Calculated properties

| Formula | System | Functional | Remark | Result |
|---|---|---|---|---|
| bare m-HfO2(001) surface | C atom (in C2H5; bonded to 2 H and C, and to Hf of the surface) of reacted AlEt3 (split into C4H10Al (on Hf and O) and C2H5 (on Hf)), surface concentration Γ = 0.95 nm⁻² | r2SCAN ΔSCF on r2SCAN+rVV10 geometries | not checked against measurements; the surface is metastable, as it has a lower form; other products may be lower | C 1s CLS (ref. C bonded to 2 H, C and Al in AlEt3 gas) -0.89 eV; initial-state contribution to the C 1s core-level shift relative to C bonded to 2 H, C and Al in gaseous AlEt3 0.55 eV; final-state term of the C 1s CLS (total minus initial-state part) relative to C bonded to 2 H, C and Al in gaseous AlEt3 -1.44 eV |
| a-SiO2 (4.1 OH/nm²) | C atom (in C16H41HfN4; bonded to 2 H, N and C; C-N 1.45 Å, C-C 1.52 Å; one of 5 alike) of reacted Hf(NEt2)4 (turned into C16H41HfN4 (with H from the slab, on O)), surface concentration Γ = 0.34 nm⁻² | r2SCAN ΔSCF on r2SCAN+rVV10 geometries | not checked against measurements; one small patch, and a learned potential made the glass; the surface is metastable, as it has a lower form; other products may be lower | core-level C 1s binding-energy shift (relative to C bonded to 2 H, N and C in gaseous Hf(NEt2)4, a mean over 8 such atoms) -0.05 eV; initial-state part of the C 1s shift (relative to C bonded to 2 H, N and C in gaseous Hf(NEt2)4, a mean over 8 such atoms) 0.35 eV; final-state (screening) part of the C 1s shift (relative to C bonded to 2 H, N and C in gaseous Hf(NEt2)4, a mean over 8 such atoms) -0.40 eV |
| bare α-Al2O3(0001) | C atom (bonded to 3 H and N; one of 4 alike) of intact adsorbed Hf(NEtMe)4, coverage 0.73 per nm² | PBEsol ΔSCF on r2SCAN+rVV10 geometries | not checked against measurements | carbon 1s core-electron binding-energy shift relative to C bonded to 3 H and N in gaseous Hf(NEtMe)4, averaged over 4 such atoms -0.44 eV |